Computed values

trigonal BaZrN₂O₈ (space group P3̄m1, trigonal) / HSE / calculated smallest direct gap 4.771 eV
Cd2Hg3S3Se2 (space group Imm2), +2.4% biaxial strain in the (001) plane, other dimensions held / HSE12s / calculated smallest direct gap 0.761 eV / E_strain 11.14 meV per atom / direction-averaged in-plane stress σip (positive for tension) 2.615 GPa
PbGe2Te3 (space group Cm), +2% biaxial strain in the (001) plane / HSE / calculated smallest direct gap 1.216 eV
rhombohedral AlBAs₂ (space group R3m, rhombohedral), -1% isotropic strain within the (0001) plane / PBEsol0 / calculated smallest direct gap 2.012 eV
CuAu-type InGaAs₂ / r2SCAN0 / calculated smallest direct gap 1.512 eV; vs observed: Ga0.5In0.5As (alloy, F-43m): band gap = 0.75 eV
tetragonal FeSi₂ (space group P4₂/mnm, tetragonal), fixed FeGe₂ cell / r²SCAN / calculated smallest direct gap 1.235 eV; vs observed: FeSi2 (β, Cmce): smallest direct gap = 0.87 eV (single crystal, 300 K, p-type, from fit to temperature dependence, optical absorption)
tetragonal AlP (space group P4₂/mnm, tetragonal) / HSE / calculated smallest direct gap 2.590 eV; vs observed: AlP (zincblende, F-43m): smallest direct gap = 3.62 eV (300 K, excitonic gap, photoluminescence)
rhombohedral BaZnAsI (space group R3̄m, rhombohedral) / r2SCAN0 / calculated smallest direct gap 1.847 eV
rhombohedral LuBiO₃ (space group R3̄, rhombohedral), fixed LaBiO₃ cell / LAK / calculated smallest direct gap 3.495 eV
orthorhombic HgZnS₂ (space group Pmn2₁, orthorhombic) / r²SCAN / calculated smallest direct gap 0.872 eV
triclinic Au₂CdZn₃AlGaS₈ (space group P1, triclinic) / DD-RSH-CAM / calculated smallest direct gap 2.820 eV
hexagonal CaAgSb (space group P6₃mc, hexagonal) / r²SCAN / calculated smallest direct gap 0.865 eV